Calculated properties

r²SCAN predicts that an O atom (bonded to 1 In, 1 Ga and 1 Zn; 3.77 Å from the defect) at interstitial H (charge -1; as a hydroxyl; nearest metals Zn at 2.5 Å, In at 2.5 Å, In at 2.6 Å, Zn at 2.6 Å and In at 3.6 Å) in amorphous InGaZnO4 of low density (5.24 g/cm³) (remark: such values missed their lab check; a learned potential made the glass; metals trap two of the electrons, and in HSE06 such forms are almost never as stable as charge +1; includes a lasting rearrangement of the glass) has a C_Q (e²qQ/h) of ¹⁷O of 4.21 MHz and an asymmetry parameter of the nuclear quadrupole interaction of 0.37.